First-principles data

r²SCAN+U run on CaMnO₅As [C2/c, no. 15] finished: magnetization M = 0.00 Bohr magnetons per atom